r2SCAN gives orthorhombic YF₃ [Pnma, #62] a r2SCAN phonon thermal conductivity in the a direction at 300 K from Boltzmann transport theory of 4.99 W/(m·K), a κ_L along b at 300 K (r2SCAN, phonon BTE) of 4.96 W/(m·K), a lattice thermal conductivity along the c axis at 300 K (BTE, r2SCAN) of 3.18 W/(m·K), a Λ_50 at 300 K (phonon BTE, r2SCAN) of 11.5 nm, a mean κ_lat at 300 K with no phonon–isotope scattering (r2SCAN phonon BTE) of 4.38 W/(m·K) and a relative weight of four-phonon processes in the scattering of heat-conducting phonons at 300 K (r2SCAN Boltzmann transport) of 6.0 %.
r2SCAN+rVV10 gives Ga4SiSb2Te [I-42m] a r2SCAN phonon thermal conductivity in the a direction at 300 K from Boltzmann transport theory of 13.62 W/(m·K), a κ_L along b at 300 K (r2SCAN, phonon BTE) of 13.62 W/(m·K), a lattice thermal conductivity along the c axis at 300 K (BTE, r2SCAN) of 11.92 W/(m·K), a Λ_50 at 300 K (phonon BTE, r2SCAN) of 140.0 nm, a mean κ_lat at 300 K with no phonon–isotope scattering (r2SCAN phonon BTE) of 13.37 W/(m·K) and a relative weight of four-phonon processes in the scattering of heat-conducting phonons at 300 K (r2SCAN Boltzmann transport) of 11.8 %.
r2SCAN predicts that enargite-type Cu₃PS₄ has a r2SCAN phonon thermal conductivity in the a direction at 300 K from Boltzmann transport theory of 4.41 W/(m·K), a κ_L along b at 300 K (r2SCAN, phonon BTE) of 4.14 W/(m·K), a lattice thermal conductivity along the c axis at 300 K (BTE, r2SCAN) of 5.73 W/(m·K), a Λ_50 at 300 K (phonon BTE, r2SCAN) of 138.4 nm, a mean κ_lat at 300 K with no phonon–isotope scattering (r2SCAN phonon BTE) of 4.78 W/(m·K) and a relative weight of four-phonon processes in the scattering of heat-conducting phonons at 300 K (r2SCAN Boltzmann transport) of 12.8 %.
r2SCAN gives YAl₃N₄ [Cm, #8] a r2SCAN phonon thermal conductivity in the a direction at 300 K from Boltzmann transport theory of 23.85 W/(m·K), a κ_L along b at 300 K (r2SCAN, phonon BTE) of 44.30 W/(m·K), a lattice thermal conductivity along the c axis at 300 K (BTE, r2SCAN) of 21.61 W/(m·K), a Λ_50 at 300 K (phonon BTE, r2SCAN) of 62.2 nm, a mean κ_lat at 300 K with no phonon–isotope scattering (r2SCAN phonon BTE) of 29.35 W/(m·K) and a relative weight of four-phonon processes in the scattering of heat-conducting phonons at 300 K (r2SCAN Boltzmann transport) of 2.0 %.
r2SCAN predicts that SrGaAsO [P63mc] has a r2SCAN phonon thermal conductivity in the a direction at 300 K from Boltzmann transport theory of 10.67 W/(m·K), a κ_L along b at 300 K (r2SCAN, phonon BTE) of 10.67 W/(m·K), a lattice thermal conductivity along the c axis at 300 K (BTE, r2SCAN) of 4.92 W/(m·K), a Λ_50 at 300 K (phonon BTE, r2SCAN) of 30.3 nm, a mean κ_lat at 300 K with no phonon–isotope scattering (r2SCAN phonon BTE) of 8.83 W/(m·K) and a relative weight of four-phonon processes in the scattering of heat-conducting phonons at 300 K (r2SCAN Boltzmann transport) of 8.9 %.
r2SCAN gives Cu2ZnSiS4 [Pmn21] a r2SCAN phonon thermal conductivity in the a direction at 300 K from Boltzmann transport theory of 7.83 W/(m·K), a κ_L along b at 300 K (r2SCAN, phonon BTE) of 6.57 W/(m·K), a lattice thermal conductivity along the c axis at 300 K (BTE, r2SCAN) of 8.53 W/(m·K), a Λ_50 at 300 K (phonon BTE, r2SCAN) of 191.1 nm, a mean κ_lat at 300 K with no phonon–isotope scattering (r2SCAN phonon BTE) of 7.70 W/(m·K) and a relative weight of four-phonon processes in the scattering of heat-conducting phonons at 300 K (r2SCAN Boltzmann transport) of 12.8 %.
r2SCAN+rVV10 gives AgZn₂InTe₄ [I-42m, #121] a r2SCAN phonon thermal conductivity in the a direction at 300 K from Boltzmann transport theory of 3.78 W/(m·K), a κ_L along b at 300 K (r2SCAN, phonon BTE) of 3.78 W/(m·K), a lattice thermal conductivity along the c axis at 300 K (BTE, r2SCAN) of 3.37 W/(m·K), a Λ_50 at 300 K (phonon BTE, r2SCAN) of 101.5 nm, a mean κ_lat at 300 K with no phonon–isotope scattering (r2SCAN phonon BTE) of 3.68 W/(m·K) and a relative weight of four-phonon processes in the scattering of heat-conducting phonons at 300 K (r2SCAN Boltzmann transport) of 23.1 %.
r2SCAN gives Ag₂MgGeS₄ [I-4, #82] a r2SCAN phonon thermal conductivity in the a direction at 300 K from Boltzmann transport theory of 0.71 W/(m·K), a κ_L along b at 300 K (r2SCAN, phonon BTE) of 0.71 W/(m·K), a lattice thermal conductivity along the c axis at 300 K (BTE, r2SCAN) of 0.61 W/(m·K), a Λ_50 at 300 K (phonon BTE, r2SCAN) of 6.8 nm, a mean κ_lat at 300 K with no phonon–isotope scattering (r2SCAN phonon BTE) of 0.68 W/(m·K) and a relative weight of four-phonon processes in the scattering of heat-conducting phonons at 300 K (r2SCAN Boltzmann transport) of 31.9 %.
r2SCAN+rVV10 predicts that Sn₃Te₄ [R-3m, #166] (remark: without scattering by electrons; metallic, and in good metals electrons carry most of the heat; the lattice part leaves out scattering by electrons, so may be too high) has a r2SCAN phonon thermal conductivity in the a direction at 300 K from Boltzmann transport theory of 2.18 W/(m·K), a κ_L along b at 300 K (r2SCAN, phonon BTE) of 2.18 W/(m·K), a lattice thermal conductivity along the c axis at 300 K (BTE, r2SCAN) of 0.51 W/(m·K), a mean κ_lat at 300 K with no phonon–isotope scattering (r2SCAN phonon BTE) of 1.64 W/(m·K) and a largest principal value of the lattice thermal conductivity tensor at 300 K from r²SCAN with van der Waals interactions of 2.2 W/(m·K).
r2SCAN+rVV10 gives ilmenite-type LiNbO3 [R-3] a r2SCAN phonon thermal conductivity in the a direction at 300 K from Boltzmann transport theory of 3.97 W/(m·K), a κ_L along b at 300 K (r2SCAN, phonon BTE) of 3.97 W/(m·K), a lattice thermal conductivity along the c axis at 300 K (BTE, r2SCAN) of 3.24 W/(m·K), a Λ_50 at 300 K (phonon BTE, r2SCAN) of 14.4 nm, a mean κ_lat at 300 K with no phonon–isotope scattering (r2SCAN phonon BTE) of 3.73 W/(m·K) and a relative weight of four-phonon processes in the scattering of heat-conducting phonons at 300 K (r2SCAN Boltzmann transport) of 12.2 %. In the lab, LiNbO3 (R3c) shows a thermal conductivity of 4.5 W/(m K) (single crystal, in the basal plane, 300 K) and a thermal conductivity of 4.4 W/(m K) (single crystal, along c, 300 K).
r2SCAN predicts that BaHfN₂ [P4/nmm, #129] has a r2SCAN phonon thermal conductivity in the a direction at 300 K from Boltzmann transport theory of 7.57 W/(m·K), a κ_L along b at 300 K (r2SCAN, phonon BTE) of 7.57 W/(m·K), a lattice thermal conductivity along the c axis at 300 K (BTE, r2SCAN) of 4.20 W/(m·K), a Λ_50 at 300 K (phonon BTE, r2SCAN) of 14.3 nm, a mean κ_lat at 300 K with no phonon–isotope scattering (r2SCAN phonon BTE) of 6.48 W/(m·K) and a relative weight of four-phonon processes in the scattering of heat-conducting phonons at 300 K (r2SCAN Boltzmann transport) of 10.9 %.
r2SCAN predicts that KMgBO₃ [P2₁3, #198] has a r2SCAN phonon thermal conductivity in the a direction at 300 K from Boltzmann transport theory of 2.43 W/(m·K), a κ_L along b at 300 K (r2SCAN, phonon BTE) of 2.43 W/(m·K), a lattice thermal conductivity along the c axis at 300 K (BTE, r2SCAN) of 2.43 W/(m·K), a Λ_50 at 300 K (phonon BTE, r2SCAN) of 13.6 nm, a mean κ_lat at 300 K with no phonon–isotope scattering (r2SCAN phonon BTE) of 2.44 W/(m·K) and a relative weight of four-phonon processes in the scattering of heat-conducting phonons at 300 K (r2SCAN Boltzmann transport) of 11.7 %.
r2SCAN predicts that Rb2PdO2 [Immm] has a r2SCAN phonon thermal conductivity in the a direction at 300 K from Boltzmann transport theory of 11.76 W/(m·K), a κ_L along b at 300 K (r2SCAN, phonon BTE) of 2.24 W/(m·K), a lattice thermal conductivity along the c axis at 300 K (BTE, r2SCAN) of 1.17 W/(m·K), a Λ_50 at 300 K (phonon BTE, r2SCAN) of 7.8 nm, a mean κ_lat at 300 K with no phonon–isotope scattering (r2SCAN phonon BTE) of 5.12 W/(m·K) and a relative weight of four-phonon processes in the scattering of heat-conducting phonons at 300 K (r2SCAN Boltzmann transport) of 17.0 %.
r2SCAN predicts that HfGeO₄ [I4₁/a, #88] has a r2SCAN phonon thermal conductivity in the a direction at 300 K from Boltzmann transport theory of 13.83 W/(m·K), a κ_L along b at 300 K (r2SCAN, phonon BTE) of 13.83 W/(m·K), a lattice thermal conductivity along the c axis at 300 K (BTE, r2SCAN) of 9.72 W/(m·K), a Λ_50 at 300 K (phonon BTE, r2SCAN) of 57.0 nm, a mean κ_lat at 300 K with no phonon–isotope scattering (r2SCAN phonon BTE) of 12.58 W/(m·K) and a relative weight of four-phonon processes in the scattering of heat-conducting phonons at 300 K (r2SCAN Boltzmann transport) of 2.0 %.
r2SCAN predicts that Ra3ZnO4 [R-3c] has a r2SCAN phonon thermal conductivity in the a direction at 300 K from Boltzmann transport theory of 1.55 W/(m·K), a κ_L along b at 300 K (r2SCAN, phonon BTE) of 1.55 W/(m·K), a lattice thermal conductivity along the c axis at 300 K (BTE, r2SCAN) of 1.53 W/(m·K), a Λ_50 at 300 K (phonon BTE, r2SCAN) of 12.4 nm, a mean κ_lat at 300 K with no phonon–isotope scattering (r2SCAN phonon BTE) of 1.54 W/(m·K) and a relative weight of four-phonon processes in the scattering of heat-conducting phonons at 300 K (r2SCAN Boltzmann transport) of 11.4 %.
r2SCAN gives KZnSb [P63/mmc] a r2SCAN phonon thermal conductivity in the a direction at 300 K from Boltzmann transport theory of 3.87 W/(m·K), a κ_L along b at 300 K (r2SCAN, phonon BTE) of 3.87 W/(m·K), a lattice thermal conductivity along the c axis at 300 K (BTE, r2SCAN) of 0.93 W/(m·K), a Λ_50 at 300 K (phonon BTE, r2SCAN) of 22.7 nm, a mean κ_lat at 300 K with no phonon–isotope scattering (r2SCAN phonon BTE) of 2.93 W/(m·K) and a relative weight of four-phonon processes in the scattering of heat-conducting phonons at 300 K (r2SCAN Boltzmann transport) of 17.0 %.